When a Mg_C-N_C pair in diamond (C) (charge state -1, C_3v symmetry) is calculated with PBEsol at r2SCAN's lattice, the average distance between the defect N atom and 3 neighboring C atoms is 1.480 Å.